Computed values

| formula | space group | experimental value | functional | remark | result |
|---|---|---|---|---|---|
| Ga₂O₆Ru | No. 60 | - | r²SCAN | - | site magnetic moment (max.) 0.98 μ_B; magnetization 0.00 T; Fermi-level spin polarization magnitude 0.00 %; energetic preference for ferromagnetism over the lowest-lying alternative ordering -19 meV per magnetic atom |
| Ag₂Fe₂O₅Zr | No. 2 | - | r2SCAN+U | - | site magnetic moment (max.) 3.90 μ_B; magnetization 0.01 T; Fermi-level spin polarization magnitude 9 %; energetic preference for ferromagnetism over the lowest-lying alternative ordering -185 meV per magnetic atom |
| PtHfIrO6 | Pmn21 | - | r²SCAN | the magnetic order is undecided | site magnetic moment (max.) 0.26 μ_B; magnetization 0.03 T; Fermi-level spin polarization magnitude 1 %; energetic preference for ferromagnetism over the lowest-lying alternative ordering 1 meV per magnetic atom |
| MnNi₂Se₃ | No. 59 | - | r2SCAN+rVV10 | - | site magnetic moment (max.) 3.62 μ_B; magnetization 0.00 T; Fermi-level spin polarization magnitude 0.00 %; energetic preference for ferromagnetism over the lowest-lying alternative ordering -14 meV per magnetic atom |
| AlMo₃O₆ | No. 12 | - | r²SCAN | - | site magnetic moment (max.) 1.06 μ_B; magnetization 0.00 T; energetic preference for ferromagnetism over the lowest-lying alternative ordering -1 meV per magnetic atom |
| F₂Mn | No. 187 | F2Mn (rutile, P42/mnm): ordered moment 5 μB (for Mn) | r2SCAN+U | - | site magnetic moment (max.) 4.08 μ_B; magnetization 0.00 T; energetic preference for ferromagnetism over the lowest-lying alternative ordering -24.9 meV per magnetic atom |
| NiSc3O6 | P-1 | - | r2SCAN+U | - | site magnetic moment (max.) 1.02 μ_B; magnetization 0.10 T; energetic preference for ferromagnetism over the lowest-lying alternative ordering 1 meV per magnetic atom |
| B₈Fe₃Mn | No. 6 | - | r²SCAN | the magnetic order is undecided | site magnetic moment (max.) 0.30 μ_B; magnetization 0.13 T; Fermi-level spin polarization magnitude 90 %; energetic preference for ferromagnetism over the lowest-lying alternative ordering 0.0 meV per magnetic atom |
| O₆RhScTi | No. 149 | - | r2SCAN+U | - | site magnetic moment (max.) 0.76 μ_B; magnetization 0.00 T; energetic preference for ferromagnetism over the lowest-lying alternative ordering -22 meV per magnetic atom |
| O₄RuTa | No. 109 | - | r²SCAN | the magnetic order is undecided | site magnetic moment (max.) 0.59 μ_B; magnetization 0.17 T; energetic preference for ferromagnetism over the lowest-lying alternative ordering 1 meV per magnetic atom |
| MoOCl3 | P-421m | - | HSE06 | - | site magnetic moment (max.) 0.37 μ_B; magnetization 0.00 T; energetic preference for ferromagnetism over the lowest-lying alternative ordering -1 meV per magnetic atom |
| InMoO | No. 113 | - | r²SCAN | - | site magnetic moment (max.) 1.14 μ_B; magnetization 0.01 T; Fermi-level spin polarization magnitude 9 % |
| Mg₂MnN₄W | No. 4 | - | r²SCAN | - | site magnetic moment (max.) 3.84 μ_B; magnetization 0.00 T; energetic preference for ferromagnetism over the lowest-lying alternative ordering -84 meV per magnetic atom |
| CuVO2 | R-3m | - | r2SCAN+rVV10 | the magnetic order is undecided | site magnetic moment (max.) 1.42 μ_B; magnetization 0.00 T |
| CrN₃Zn₂ | No. 36 | - | r²SCAN | - | site magnetic moment (max.) 0.94 μ_B; magnetization 0.17 T; Fermi-level spin polarization magnitude 100 %; energetic preference for ferromagnetism over the lowest-lying alternative ordering 18 meV per magnetic atom |
| CaNiN2 | C2/m | - | r²SCAN | the magnetic order is undecided | site magnetic moment (max.) 0.28 μ_B; magnetization 0.00 T; Fermi-level spin polarization magnitude 0.00 %; energetic preference for ferromagnetism over the lowest-lying alternative ordering -2 meV per magnetic atom |